First-principles data

Task: estimate the DD-PBE0 on HSE06 geometries result for a lattice vacancy complexed with Mg on a lattice site in diamond (carbon) (charge -3, spin 1/2, about Ci symmetry, nucleus: C with 4 C at 1.53 to 1.55 Å, 2.42 Å from the atom with the most spin, mean of 4 alike).
Answer: ¹³C Fermi contact term a 8.74 MHz, dipolar part of the ¹³C hyperfine interaction, (A∥ − A<sub>iso</sub>)/2 1.68 MHz and Voronoi spin population of the atom 0.012 electrons